DFT results

HfLi4S4 (space group Pnma, #62) was studied in DFT-r2SCAN, where its volume per atom equals 20.0 Å³/atom. Within r2SCAN+rVV10, RbIr4GaAl2Ge (space group P4/nmm) is found to have a volume per atom of 17.4 Å³/atom. KCu2GeSe4 (space group I-42m) was studied in r2SCAN+rVV10, where its volume per atom equals 23.0 Å³/atom. Al2SeO6 (space group P42/mnm, #136) was studied in DFT-HSE06, where its volume per atom equals 8.8 Å³/atom.